Simulation summary

At the DFT-r2SCAN level, a Zn atom (with a share of the trapped electrons; neighbours O at 1.89 and 1.99 Å; nearest metal Zn at 2.41 Å; 4.13 Å from the defect) at interstitial H (charge -1; as a hydroxyl; nearest metals Ga at 2.4 Å, Ga at 2.6 Å, Zn at 2.6 Å, Zn at 2.8 Å and Zn at 3.0 Å) in amorphous gallium zinc oxide with an atomic Ga:Zn ratio of 1:2 (remark: not checked against measurements; a learned potential made the glass; metals trap two of the electrons, and in HSE06 such forms are almost never as stable as charge +1; without the cell's charged background, about 0.2 eV higher per unit of positive charge; with the core hole its sign may differ) shows an initial-state Zn 1s binding-energy shift (relative to its element's mean in the defect-free film) of 1.06 eV and an initial-state Zn 1s binding-energy shift (relative to the same atom without the defect) of 0.80 eV.
According to DFT-r2SCAN, a Zn atom (neighbours O at 1.89, 1.95, 1.97 and 2.00 Å; nearest metal Zn at 2.77 Å) in amorphous indium zinc oxide with an atomic In:Zn ratio of 1:3 (defect-free, melt-quenched sample 5) (remark: not checked against measurements; a learned potential made the glass) has an initial-state Zn 1s binding-energy shift (relative to its element's mean in the defect-free film) of 0.01 eV.
At the DFT-r2SCAN level, a Zn atom (neighbours O at 1.94, 1.96 and 2.22 Å; H at 1.60 Å; nearest metal In at 2.79 Å; 1.6 Å from the defect) at an O vacancy with one H 2.9 Å away (charge -1; as H on metal; the missing O was bonded to 3 In and 1 Zn; the metals nearest to the vacant site are In at 1.9 Å, In at 2.1 Å, Zn at 2.2 Å, In at 2.2 Å and In at 3.6 Å) in amorphous multicomponent oxide with In, Ga and Zn cations in a mole ratio of 4:1:1 (remark: not checked against measurements; a learned potential made the glass; it may ionize in a larger cell; metals trap two of the electrons, and in HSE06 such forms are almost never as stable as charge +1; without the cell's charged background, about 0.2 eV higher per unit of positive charge; with the core hole its sign may differ) shows an initial-state Zn 1s binding-energy shift (relative to its element's mean in the defect-free film) of 0.65 eV and an initial-state Zn 1s binding-energy shift (relative to the same atom without the defect) of 0.13 eV.
At the DFT-r2SCAN level, a Zn atom (bonded to 3 O; to 4 O without the defect; 2.00 Å from the defect) at an O vacancy holding one H (charge -1; as H on metal; the missing O was bonded to 2 In and 2 Zn; nearest metals Zn at 2.0 Å, In at 2.0 Å, Zn at 2.2 Å, In at 2.4 Å and Zn at 3.1 Å) in amorphous In-Ga-Zn oxide (In:Ga:Zn = 5:1:6) (remark: not checked against measurements; a learned potential made the glass; it may ionize in a larger cell; metals trap two of the electrons, and in HSE06 such forms are almost never as stable as charge +1; without the cell's charged background, about 0.2 eV higher per unit of positive charge; with the core hole its sign may differ) shows an initial-state Zn 1s binding-energy shift (relative to its element's mean in the defect-free film) of 0.32 eV and an initial-state Zn 1s binding-energy shift (relative to the same atom without the defect) of 0.38 eV.